Formula  Symmetry  Theory  Volume per atom [Å³ per atom]
rhombohedral radium actinium tantalum oxide Ra2AcTaO6  #148  DFT-HSE06  17